Simulation summary

HSE06 predicts that WNb2TaO6 [R3] (remark: doubtful: the cell and its end members may not have kept one structure) has an energy of mixing from Nb3WO6 and Ta3WO6 in the R3 structure of -4.103 meV/atom.